{"compound": "TiMo2Se6", "space_group": "P3m1, no. 156", "system": "strained +1.8% in shear between [1-100] and [11-20]", "method": "HSE06+D3(BJ)", "density of states within about 0.2 eV of the Fermi energy [states/eV per atom]": 0.065}